Simulation summary

| Compound | Space group | System | Theory | Remark | Result |
|---|---|---|---|---|---|
| C16Co2F24Se8 | P-1 | - | r2SCAN meta-GGA | - | net moment 0.0 μB per atom |
| Ti₅Mo₂ | No. 139 | - | SevenNet-l3i5 (machine-learned potential) | doubtful: it relaxed to a cell whose proportions differ from the given one's by over 8% | elastic constant C44 13.74 GPa; Poisson's ratio (Hill average) 0.435; longitudinal speed of sound in a polycrystal 5.097 km/s; transverse speed of sound in a polycrystal 1.728 km/s; elastic Debye temperature 228.6 K |
| SiH₈ | No. 119 | - | PET-OMAD-S+D3(BJ) (machine-learned potential) | - | lowest optical phonon at the zone centre (negative if imaginary) 38.20 cm⁻¹ |
| Sr₄ZnCdSi₄O₂S₁₂ | No. 81 | +2% [100] uniaxial strain | MACE-MPA-0 (machine-learned potential) | - | volume 24 Å³ per atom |
| H₈Mn₃P₂O₁₂ | No. 14 | - | r2SCAN+rVV10 | not the ground state | largest spin moment on one atom 4.392 μB |
| V₂MoO₈ | No. 35 | - | v2-sregTM | - | mean electron mass 1.01 electron masses |
| C₆H₁₈AlCl₃N₂ | No. 62 | -1% [100] uniaxial strain | HSE06+D3 | - | theoretical smallest direct gap 7.436 eV; energy relative to the unstrained cell -0.185 meV/atom; uniaxial stress, positive in tension -0.047 GPa |
| Ru₂Ni₄CoCu | No. 21 | - | GGA-PBEsol | - | energy of formation 0.1 eV per atom |